Simulation summary

## clean (-111) face of ZrO2 in the monoclinic phase, etch step CH2F2(g) → CH2F (on 1 O) + F (on 1 Zr) (CH2F2 breaking its C-F bond), supercell cross-section 1.33 nm²
r²SCAN+rVV10 results
remark: charges from the smooth valence density
Bader charge on the reacting Zr in the TS: 2.69 e
Bader charge on the reacting O in the TS: -1.20 e
Bader charge on the reacting C in the TS: 0.85 e
Bader charge on the reacting F in the TS: -0.69 e

## SiO2(101) surface (α-cristobalite) bearing 4.9 OH/nm² as single silanols, reaction O-Zr(C5H5)(NMe2)2* + H2O + H2O → O-Zr(C5H5)(NMe2)(OH)* + HNMe2 + H2O (co-reactant's ligand exchange; following O-H* + ZrCp(NMe2)3 → O-Zr(C5H5)(NMe2)2* + HNMe2; the grafted Zr is bonded to one O of the surface), periodic surface cell, 1.63 nm²
r²SCAN+rVV10 results
Bader charge on the reacting Zr atom in the transition state: 2.44 e
Bader charge on the reacting N atom in the transition state: -1.21 e